Calculated properties

compound, case, method, remark, ΔφBn on switching P from pointing toward the electrode to pointing away from it [eV]
ferroelectric orthorhombic (Pca2_1) ZrO2(111) sandwiched between short-circuited V-terminated VN(111) electrodes, "tFE = 6 cation layers, B1-VN strained to the FE lattice, abrupt monodomain model, P vs. cubic fluorite", LDA on r²SCAN+rVV10 geometries, the same calculation in r2SCAN+rVV10 missed its lab check; the electrode is strained by up to 6.5%; an electrode reconstructed; includes any change in the interface's bonding, -0.25
shorted thin-film capacitor of wurtzite-structured AlN(0001) with C-terminated TiC(111) as top and bottom electrodes, "single-domain film of 8 cation layers, sharp interfaces, rocksalt TiC electrodes strained to the film lattice", PBEsol with a finer k-mesh on r²SCAN+rVV10 geometries, the same calculation in r2SCAN+rVV10 missed its lab check; includes any change in the interface's bonding, -2.40
short-circuited W(110)/Pca2_1-HfO2(001)/W(110) heterostructure, "monodomain film of 6 cation layers, body-centered cubic tungsten strained to match it, abrupt interfaces, cubic fluorite as the nonpolar reference", PBEsol with a finer k-mesh on r²SCAN+rVV10 geometries, the same calculation in r2SCAN+rVV10 missed its lab check; the film is so thin that its interfaces distort its middle; includes any change in the interface's bonding, -0.24
short-circuited Ru/wz-AlN/Ru heterostructure with all layers (0001)-oriented, "10 cation planes thick, hcp Ru strained to fit the film, abrupt single-domain model", TASK on r²SCAN+rVV10 geometries, the same calculation in r2SCAN+rVV10 missed its lab check; sensitive to the k-mesh; includes any change in the interface's bonding, -0.15